First-principles data

Compound & Space group & System & Method & Remark & Surface formation energy [J m-2] \\
\hline
(110) MgScGa surface & F-43m & 9.0 Å film & N12-SX & doubtful: it includes the strain energy of another functional's geometry & 1.2 \\
(10-10) Zr$_3$Rh$_2$NiGa$_3$ surface & P-62m & 18.5 Å film & DFT-r2SCAN & - & 2.1 \\
(100) Ir$_4$Pt$_5$ surface & I4/mmm & 16.5 Å film & DFT-PBEsol & - & 2.5 \\
(0001) Ru$_3$Co surface & P6$_3$/mmc & 6.2 Å film & DFT-PBEsol & - & 2.9 \\
(101) AgF$_2$ surface & I4/mcm & 3.7 Å film & DFT-PBEsol & - & 0.2 \\
(100) NaAsS$_2$ surface & C2/c & 13.2 Å film & DFT-PBEsol & - & 0.3 \\
(110) CaLaZnIn surface & F-43m & 8.0 Å film & DFT (LDA) & doubtful: it includes the strain energy of another functional's geometry & 0.9 \\
MgCd2Zn3S6 & P31m & (10-10) surface, 17.6 Å film & DFT-PBEsol & - & 0.4 \\
(10-10) Zr$_3$Rh$_2$AuAl$_3$ surface & P-62m & 6.3 Å film & DFT-PBEsol & - & 2.2 \\
TiVS3 & P21/m & (100) surface, 11.4 Å film & MACE-MPA-0 (machine-learned potential) & - & 0.8 \\
(10-11) Ti$_2$Ta surface & P6/mmm & 4.5 Å film & PET-MAD-S 1.6 (machine-learned potential) & doubtful: the cells may differ in a second way, such as a distortion that only some of them made, so their differences needn't come from the stated change & 2.3 \\
(100) TiPd$_5$Cu$_2$ surface & I4/mmm & 7.9 Å film & DFT-HSE06 & doubtful: it includes the strain energy of another functional's geometry & 1.6 \\
(11-20) NdTlS$_2$ surface & R-3m & 4.1 Å film & DFT-PBEsol & - & 0.6 \\
ZrSnO4 & C2/c & (001) surface, 7.6 Å film & DFT-PBEsol & - & 1.1 \\
(111) RhIn$_2$ surface & Fm-3m & 10.9 Å film & r2SCAN+SOC & - & 0.9 \\
(001) Nb$_2$V$_2$C$_3$ surface & C2/m & 5.0 Å film & DFT-r2SCAN & - & 2.4 \\
(101) Ti$_4$VGa$_3$ surface & I4/mcm & 11.0 Å film & PET-OMat-S (machine-learned potential) & - & 1.8 \\
(11-20) Sc$_2$GeTe surface & R3m & 7.9 Å film & PET-OMAD-S (machine-learned potential) & - & 1.2 \\
(100) HfTi$_4$MoN$_6$ surface & C2/m & 4.5 Å film & DFT-HSE06 & doubtful: it includes the strain energy of another functional's geometry & 2.8 \\
(001) TaNb$_2$W$_8$ surface & C2/m & 13.7 Å film & r2SCAN+rVV10 & - & 4.0 \\
(001) MgZn$_2$ surface & C2/c & 9.7 Å film & DFT-r2SCAN & - & 0.5 \\
(111) RuIr$_3$ surface & Pm-3m & 8.8 Å film & DFT (LDA) & doubtful: it includes the strain energy of another functional's geometry & 3.3 \\
(100) YCo$_2$BGe surface & I4mm & 3.7 Å film & DFT-HSE06 & doubtful: it includes the strain energy of another functional's geometry & 2.2 \\
(111) Zr$_3$Sn surface & Pm-3m & 7.6 Å film & PET-OMAD-S (machine-learned potential) & - & 1.5 \\